Calculated properties

PtNiSi in I-4m2 | DFT (PBE) | mean density of states in a window of roughly ±0.2 eV centred on EF: 0.516 states/eV per atom | average electron speed at the Fermi level: 5.553 10⁵ m/s
Ti2AgIn in #99, neutral Ag-on-In antisite defect, 32-atom supercell, referenced to the pure elements | PET-MAD-S 1.6 (machine-learned potential) | energy of formation: 0.13 eV
YMnAl, thin film exposing the (100) face, ~10 Å thick, indexed on the ordered crystal's axes, outermost Al replaced by As | DFT (PBEsol) (remark: doubtful) | work function φ: 3.38 eV
ScGe2NbO8 in I-4, neutral O vacancy (site 1 of 2), 24-atom cell, from the pure elements | MACE-MPA-0+D3(BJ) (machine-learned potential) | energy of formation: 3.91 eV
Mg2VBr6 in #162, Zn-on-Mg substitution, site fraction 1/6 | vdW-DF-C09 | calculated maximum gap around the Fermi energy: 0.796 eV | calculated E_LUMO − E_HOMO: 0.796 eV
Ga5AlAs4Sb2 in #1, Pb-on-Ga substitution (site 3 of 5), site fraction 1/10 | WC (remark: doubtful: it includes the strain energy of another functional's geometry) | energy of substitution: 1.46 eV
ordered Sn0.125Si0.875 in #12 | PBE+rVV10L (remark: doubtful: it includes the strain energy of another functional's geometry) | formation energy from the elements: 0.08 eV atom⁻¹
corundum-type diindium trioxide in #167, (0001)-oriented surface, 4.9 Å thick layer | DFT (PBE) | ionisation energy: 5.59 eV [expt.: In2O3 (Ia-3): ionisation energy 8.15 eV]
ordered Hf0.5Zr0.5O2 in #11, (0 1 0)-oriented surface, 5.4 Å thick layer | DFT (PBE) (remark: doubtful: it includes the strain energy of another functional's geometry) | γ_surf: 1.49 J m⁻²
Sr2PbSnO6 in #12 | HSE06@PBE | calculated energy band gap: 1.81 eV
Sn3SiGeC3 in #156, 2D form, 1 monolayer | vdW-DF2 | DOS(EF): 0.189 states/eV per atom
CrMoN2 in Pmm2, neutral Cr vacancy, 32-atom cell | WC | mean density of states in a window of roughly ±0.4 eV centred on EF: 0.529 states/eV per atom | DOS spin polarization near EF: 3.34 % | net μ_spin per cell: 1.136 Bohr magnetons | largest atomic spin magnetic moment: 0.528 Bohr magnetons